Computed values

1. Pb4AsTe2Br [P-1, #2], atomic ordering with P-1 symmetry: PBE (remark: doubtful) electron effective mass m* 0.16 m₀
2. Pb2Sn2SeTe3 [Pm, #6]: rev-vdW-DF2 mean atomic volume 32.2 Å³ per atom
3. W2HfN3 [P-3m1, #164]: PBE mean atomic volume 10.7 Å³ per atom
4. ordered NiGe0.5Si0.5 [Pmm2, #25], (001) in-plane biaxial strain of -1%: PBEsol mean density of states in a window of roughly ±0.2 eV centred on EF 0.308 states/eV per atom, mean Fermi speed 5.959 10⁵ m/s, average in-plane stress (σxx + σyy)/2 (tensile > 0) -3.172 GPa
5. Al6NbHf [C2/m, #12]: PET-OMat-S (machine-learned potential) lowest optical-branch frequency at the BZ center (negative for an imaginary mode) 127.0 1/cm
6. In3Al3N2Sb4 [P3m1]: r²SCAN mean density of states in a window of roughly ±0.4 eV centred on EF 0.152 states/eV per atom
7. calcite-type ferric borate, FM spin arrangement: LDA mean density of states in a window of roughly ±0.2 eV centred on EF 0.881 states/eV per atom, spin polarization near the Fermi level -45.28 %, largest single-site spin moment (m_max) 3.559 Bohr magnetons [measured: FeBO3 (R-3c): ordered moment = 4.7 μB (for Fe, 77 K)]
8. AgMo6S8 [R-3, #148], ε_[1-100] = +1.5%, uniaxial: PET-MAD-S 1.6 (machine-learned potential) E_strain 0.408 meV atom⁻¹, stress along the uniaxial loading direction (positive for tension) 0.526 GPa
9. TiCdCu2S4 [I-42m, #121], (110) in-plane biaxial strain of -2.25%: r²SCAN E_strain 6.929 meV atom⁻¹, average in-plane stress (σxx + σyy)/2 (tensile > 0) -2.454 GPa
10. hexagonal diamond silicon: r²SCAN unit-cell parameter a 3.829 Å, lattice parameter c 6.336 Å, density 2.318 g/cm³, mean distance to the closest neighbouring atom 2.351 Å, minimum distance from Si to its nearest neighbors 2.351 Å, distance from silicon to the furthest atom in its first coordination sphere 2.369 Å [measured: a = 3.8, c = 6.28 Å (δ-Si, α-La type, decompressed from β-Si); Si (diamond, Fd-3m): density = 2.3296 g/cm³ (298 K, X-ray density)]
11. cubic perovskite STO, P = 5 GPa: LDA theoretical smallest valence-to-conduction band gap at the same k-point 2.198 eV [measured: SrTiO3 (cubic perovskite, Pm-3m) at ambient pressure: smallest direct gap = 3.75 eV]
12. Al5V [R-3c, #167]: PBE mean density of states in a window of roughly ±0.4 eV centred on EF 0.388 states/eV per atom
13. anatase TiO2 [I41/amd], +3% biaxial strain in the (001) plane: PBE theoretical bandgap energy 1.87 eV [measured: unstrained TiO2 (anatase, I41/amd): band gap = 3.2 eV (bulk)]
14. In3Al2As3P2 [R3m]: PET-OMat-S (machine-learned potential) G_Hill 31.26 GPa, modulus of elasticity (Hill average) 79.59 GPa, Poisson's ratio νH in the Hill approximation 0.273, Vickers hardness (empirical model) 4.720 GPa, longitudinal wave speed cL in a polycrystal 4.770 km s⁻¹, transverse sound velocity vt of the polycrystalline aggregate 2.665 km s⁻¹
15. lithium bismuthate [R-3c, #167]: PBE (remark: without LO-TO splitting) highest-frequency Γ mode without LO–TO splitting 585 1/cm
16. ZrHf3S5Se3 [Cm, #8]: PBE+D3(BJ) mean atomic volume 22.8 Å³ per atom